Task: estimate the AM05 result for tetragonal Co2IrNi3Ga2 intermetallic (No. 115) (under biaxial strain of +1.5% in the (001) plane).
Answer: mean density of states in a window of roughly ±0.2 eV centred on EF 1.017 states/eV per atom, spin polarization near the Fermi level -57.50 % and highest spin magnetic moment among all atomic sites 1.520 μB

Task: estimate the HSE06 result for tetragonal Ba2NiO3F (No. 129).
Answer: computed electronic band gap 0.00 eV